Calculations on ScIn3S6 [P21/m] with hybrid DFT (HSE06) yield a V/N of 20.9 Å3/atom.
With hybrid DFT (HSE06), we obtain for AuCNS [C2/c, no. 15] a V/N of 23.4 Å3/atom.
With DFT (PBEsol), we obtain for the Ni-Cu-Ag compound Ni<sub>4</sub>Cu<sub>2</sub>Ag [Amm2, no. 38] a V/N of 11.5 Å3/atom.
With r2SCAN+rVV10, we obtain for Hf5NbRu4 [P4/mmm] a V/N of 17.3 Å3/atom.